{"compound": "Ag3HfTe4", "space_group": "P-43m", "method": "the RPA on a reaction (on r²SCAN's orbitals)", "energy released by reactive uptake of O2 in the random-phase approximation [eV per molecule]": 10.48}
{"compound": "SrP", "space_group": "P-62m", "method": "diffusion Monte Carlo on cohesion (with LDA's fixed nodes)", "DMC cohesive energy [eV/atom]": 3.68}
{"compound": "BaB2Se6", "space_group": "Cmce", "method": "diffusion Monte Carlo on cohesion (with LDA's fixed nodes)", "DMC cohesive energy [eV/atom]": 3.94}
{"compound": "Ca5Cu6O12", "space_group": "P2/c", "method": "r2SCAN meta-GGA", "crystal density [g cm⁻³]": 4.58, "energy relative to the most stable decomposition products [meV per atom]": 14, "cohesive energy (E_coh) [eV/atom]": 4.79}